formula	space group	functional	mean atomic volume [A^3/atom]
monoclinic GaCdAgTe3	Cc	r²SCAN+rVV10	31.7
Na3GeTe3	C2/c	r²SCAN+rVV10	31.1